Computed values

Task: estimate the DD-PBE0 on HSE06 geometries result for the vacancy-titanium pair (V_{O}–Ti_{Hf}) in o-HfO₂ (Pca2₁) (charge -1, spin 1/2, on the O site with 4 Hf at a mean 2.18 Å, about C1 symmetry, nucleus: O with 2 Hf at 2.00 to 2.07 Å and 1 Ti at 2.13 Å, 2.13 Å from the atom with the most spin) (remark: the electron may be partly the host's own).
Answer: ¹⁷O A_iso 0.38 MHz, anisotropic ¹⁷O hyperfine coupling constant b (A∥ = a + 2b) -2.50 MHz, ¹⁷O quadrupole coupling constant 1.78 MHz and spin density integrated over the atom's Voronoi cell 0.024 electrons

Q: What does HSE06 give for the yttrium-carbon pair (Y_{Al}–C_{O}) in corundum (Al₂O₃) (charge +1, spin 1/2, about C1 symmetry, nucleus: O with 3 Al at 1.83 to 2.12 Å and 1 Y at 2.22 Å, 2.57 Å from the atom with the most spin) (remark: a lower, rearranged state exists)?
A: The ¹⁷O A_iso is -16.1 MHz, the anisotropic ¹⁷O hyperfine coupling constant b (A∥ = a + 2b) is -7.12 MHz, the ¹⁷O quadrupole coupling constant is 2.78 MHz, the η_EFG is 0.30, the spin density integrated over the atom's Voronoi cell is 0.045 electrons and the site-projected net spin of s character (PAW sphere) is 0.002 electrons.